First-principles data

## O vacancy near the interface of monoclinic-phase HfO2(001) on an amorphous SiO2 layer, 1.5 Å into the monoclinic HfO2 from interface 1
HISS results
remark: one site in one model; a metastable level in HSE06; the defect moves or rebonds away from this site; the same calculation in HSE06 missed its lab check
CTL (+2/+1) relative to the m-HfO2 VBM: 4.83 eV
CTL (-1/-2) relative to the m-HfO2 VBM: 5.95 eV